First-principles data

compound & symmetry & case & method & remark & result \\
\hline
rutile TiO$_2$ & - & (101) film strained 25% of the way to the lattice of WO2, space group P1, the ideal rutile cell's axes & PBEsol & not checked against measurements; its symmetry isn't settled & lattice constant a 4.604 Å; lattice constant b 4.667 Å; lattice constant c 2.931 Å; volume per formula unit 31.49 Å³; largest deviation of a cell angle from 90° 0.8 degrees \\
reaction of Si(OH)$_3$(N(SiH$_3$)$_2$) with NH$_3$ in water to yield Si(OH)$_3$(NH$_2$) and SiH$_3$(NHSiH$_3$) & - & solutes in molecular (undissociated) form, 1 M in pure water, implicit solvation only & r2SCAN-D4/SMD//B3LYP-D4 & checked against only a few measurements & Gibbs energy of reaction at 25 °C 4.2 kJ/mol \\
a free-standing (001) film of 6 cation layers cut from tetragonal (P42/nmc) HfO2 & - & indexed on a 3.6 × 3.6 × 5.2 Å cell, with 2 HCl taken up on each face per 25 Å² cell & one-shot HSE06 on r2SCAN+rVV10 orbitals and geometries & not checked against measurements & surface energy (mean of both faces, relative to the crystal and free HCl at 0 K) -0.05 J/m2; energy relative to the bulk monoclinic (P21/c) phase and free HCl at 0 K 141.3 meV per cation; energy of the crystal that it was cut from relative to the bulk monoclinic (P21/c) phase 155.5 meV per cation; energy change from the bare film (per HCl taken up, negative if favorable) -1.100 eV \\
GaAs (gallium monoarsenide) & - & erbium on the gallium site (Er$_{\mathrm{Ga}}$), electrically neutral & HSE06 & from a small supercell, whose images affect the defect strongly & distance from Er to As (the 4 nearest As) 2.68 Å; stretching force constant between Er and As (the 4 nearest As) 7.7 eV/Å² \\
Nb + Ru system (two neutral atoms in free space) & - & Ru → Nb (at rest), vs. E$_{lab}$, classical scattering on the repulsive part of V(r), lowest state found & scalar-relativistic r2SCAN & not checked against measurements & nuclear stopping cross section (at 209 eV) 453 eV Å²; nuclear stopping cross section (at 626 eV) 926 eV Å²; nuclear stopping cross section (at 2088 eV) 1820 eV Å²; nuclear stopping cross section (at 6264 eV) 2900 eV Å² \\
reaction InH$_3$(AsH$_3$)(g) + e⁻ → InH$_2$(AsH$_3$)⁺(g) + H(g) + 2e⁻ & - & - & PBE0-D3(BJ)//ωB97X-D3(BJ) & not checked against measurements & thermochemical threshold energy at 0 K 8.85 eV \\
the reaction Hf(HBr)(NH)* → Hf(NH)* + HBr* on Hf/N-terminated HfN(100) & - & - & harmonic transition-state theory on r2SCAN+rVV10//rev-vdW-DF2 & the same calculation in rev-vdW-DF2 missed its lab check on barriers; the program warned about an electronic state; a pose with a barely broken bond is lower; a lower path, on which other bonds change too, may exist; a reactant or product has no intact minimum & log10 of the forward rate constant in s⁻¹ (200 °C) 5.6; log10 of the forward rate constant in s⁻¹ (300 °C) 6.8; log10 of the forward rate constant in s⁻¹ (400 °C) 7.6 \\
gas-phase dissociative ionization e⁻ + BH2(OMe) → BH(OMe) + H⁺ + 2 e⁻ & - & - & PBE0-D3(BJ)//ωB97X-D3(BJ) & not checked against measurements & thermochemical threshold energy at 0 K 17.89 eV \\
O interstitial in amorphous In-Ga-Zn-O (In:Ga:Zn = 3:2:1) & - & site relaxing to an O–O peroxide dimer in the 0 charge state, with neighbors Ga at 1.86 Å and In at 2.18 Å on one end, Ga at 2.16 Å and In at 2.17 Å on the other & DD-PBE0 & a learned potential made the glass; not checked against measurements, and a related check on crystals missed; a single hole may be bound too weakly; one site in one model; includes a lasting rearrangement of the glass & transition level below conduction band (0/-1) 0.54 eV; transition level below conduction band (-1/-2) 1.34 eV; transition level above valence band (0/-1) 2.71 eV; transition level above valence band (-1/-2) 1.90 eV \\
bixbyite diindium trioxide & Ia$\bar{3}$, #206 & indium vacancy (V$_{\mathrm{In}}$), In site type: 6 × O at mean 2.18 Å, spin polarization 1 μB at q = -2 and 0 μB at q = -3, metastable minimum used for q = -2 & HISS & one charge is never the lowest (negative U); the host also self-traps holes; such values missed their lab check & vertical emission energy if radiative (hole capture at charge -3) 1.02 eV \\
GaN(10$\bar{1}$0) surface without adsorbates & - & reaction MoO2Cl2 → MoO2Cl* + Cl* (dissociative adsorption), A = 0.99 nm² per surface cell & RPBE//r2SCAN+rVV10 & not checked against measurements & reaction energy (from the separated reactants to the product) -1.72 eV \\
ZrCp(NMe2)3 adsorbed on amorphous SiO2 with 4.1 OH per nm² & - & associative (non-dissociative) adsorption at 0.69 nm⁻² & RPBE-D3//r2SCAN+rVV10 & the same calculation in r2SCAN+rVV10 missed its lab check; one small patch, and a learned potential made the glass; the surface is metastable, as it has a lower form; at best metastable, as a reacted form is lower in r2SCAN+rVV10 & adsorption energy (negative if bound) -1.32 eV \\